crystal  case  functional  remark  vacuum level at the polarization's positive face minus that at its negative face [eV]
unsupported 5-cation-layer (111) slab cleaved from ferroelectric o-Hf0.5Zr0.5O2 (Pca21)  polar axis along c, alternating Hf and Zr planes, 3 H2O adsorbed per 45 Å² surface cell on each side  LDA on r2SCAN+rVV10 geometries  not checked against measurements; sensitive to the arrangement of H  -1.64
a free-standing (001) film of 6 cation layers cut from polar orthorhombic (Pca21) HfO2  polar axis c, with 1 NH3 taken up on each face per 26 Å² cell, faces named by its polarization as cut  HSE06 on r2SCAN+rVV10 geometries  not checked against measurements; the film left that phase as it relaxed, and what it became depends on the search; sensitive to the arrangement of H  0.00
unsupported 2-cation-layer (111) slab cleaved from ferroelectric o-ZrO2 (Pca21)  P along c, adsorption of 1 OH⁻ on the P+ surface and 1 H⁺ on the P− surface per 46 Å²  LDA on r2SCAN+rVV10 geometries  not checked against measurements; sensitive to the arrangement of H  0.31